DFT results

Ti3Os2Zn (P-3m1), spin-orbit: if heavy
functional: the Boltzmann equation for a metal (r2SCAN, scaled by Ziman's formula, with PBEsol's spin-orbit correction)
ρ_ph(77 K) from Ziman's formula (r2SCAN, with any SOC correction): 4.86 μΩ·cm

Ti2NbBi (P4/mmm)
functional: the Boltzmann equation for a metal (r2SCAN, scaled by Ziman's formula, with PBEsol's spin-orbit correction)
ρ_ph(77 K) from Ziman's formula (r2SCAN, with any SOC correction): 4.54 μΩ·cm

Zr2CBi (P63/mmc, #194)
functional: the Boltzmann equation for a metal (r2SCAN, scaled by Ziman's formula, with PBEsol's spin-orbit correction)
ρ_ph(77 K) from Ziman's formula (r2SCAN, with any SOC correction): 4.10 μΩ·cm

TaNb2B2 (P4/mbm, #127)
functional: the Boltzmann equation for a metal (r2SCAN, scaled by Ziman's formula, with PBEsol's spin-orbit correction)
ρ_ph(77 K) from Ziman's formula (r2SCAN, with any SOC correction): 0.77 μΩ·cm